First-principles data

the trigonal TiSe2 (0001)/orthorhombic Zn2SnO4 (101) [spinel (111)] interface was studied in r²SCAN+rVV10, where its shortest distance across equals 2.29 Å and its interface dipole equals 0.399 eV.
Within r²SCAN+rVV10, the hexagonal PdTe (10-10)/tetragonal BaO2 (110) interface is found to have a shortest distance across of 3.27 Å and an interface dipole of 1.73 eV.
P4132 Mo3Al2C(100) on P2/c LuTaO4(11-1) was studied in r²SCAN+rVV10, where its shortest distance across equals 1.79 Å and its interface dipole equals 0.518 eV.
Within r²SCAN+rVV10, R-3m PtTe(0001) on F-43m GaAs(110), fit 3 is found to have a shortest distance across of 3.25 Å and an interface dipole of 0.0511 eV.
Within r²SCAN+rVV10, the bcc W (110)/tetragonal La2Pd2O5 (100) interface is found to have a shortest distance across of 2.13 Å and an interface dipole of 1.87 eV.
the tetragonal BaSe3 (100)/rhombohedral B (10-11) interface, lattice match 2 was studied in r²SCAN+rVV10, where its shortest distance across equals 1.98 Å and its interface dipole equals 0.0759 eV.
the hexagonal Ru (0001)/trigonal Hf2N2S (0001) interface was studied in r²SCAN+rVV10, where its shortest distance across equals 2.08 Å and its interface dipole equals 0.802 eV.
Within r²SCAN+rVV10, P-6m2 WN(0001) on R-3m Sb2Te3(0001) is found to have a shortest distance across of 2.70 Å and an interface dipole of 0.927 eV.